Simulation summary

4H-silicon carbide, point defect Pb_C, 2b site, CN = 4 (Si), d_avg = 1.88 Å by G0W0@r²SCAN + r²SCAN relaxation energies (remark: spin-orbit coupling matters here, and is left out; the host's gap may be too narrow; not converged with the cell's size; not checked against measurements) -> (2+/1+) charge transition level above the VBM 0.68 eV, (1+/0) charge transition level above the VBM 1.19 eV
wurtzite AlN with Mg on 16.7% of the cation sites and Ti on 16.7% of the cation sites, (0001) film at -3% biaxial strain, one quasi-random Al32Mg8Ti8N48 cell by r2SCAN meta-GGA (remark: not checked against measurements) -> c-axis longitudinal speed of sound under open-circuit conditions 10.22 km s⁻¹